short-circuited metal-insulator-metal stack (metal: Mo(110), insulator: wurtzite Al0.67Sc0.33N(0001)), 8 cation planes thick, ordered alloy with zigzag chains of the rarer cation, bcc Mo strained to fit the film, abrupt single-domain model, with 1/3 H added for each outermost cation at its top interface, polarized away from the top interface, at the interface that the polarization points away from by r²SCAN+rVV10 (remark: not checked against measurements) → areal number density of film Al to electrode Mo contacts 13.3 per nm², minimum Al(film)–Mo(electrode) interatomic distance d_min 2.75 angstrom, mean separation of film Al and electrode Mo atoms in contact across the interface 3.00 angstrom, areal number density of film Sc to electrode Mo contacts 12.1 per nm², minimum Sc(film)–Mo(electrode) interatomic distance d_min 2.77 angstrom, mean separation of film Sc and electrode Mo atoms in contact across the interface 3.23 angstrom